* amorphous InGaZnO4 (cooled at 3 K/ps), Zn atom (bonded to 5 O; 3.05 Å from the defect) at interstitial H (charge -1; as H on metal; nearest metals Zn at 1.7 Å, In at 2.0 Å, Ga at 2.4 Å, Zn at 3.0 Å and Ga at 3.1 Å): HSE06 on r2SCAN geometries (remark: such values missed their lab check; a learned potential made the glass; usually not the lowest form at this charge) nuclear quadrupole coupling constant C_Q of ⁶⁷Zn 12.2 MHz